DFT results

formula, symmetry, case, method, mean in-plane tensile surface stress [N/m]
PdBe5(110), F-43m, "terminated by half a layer of Be, with PdBe3 beneath", DFT-r2SCAN, 1.7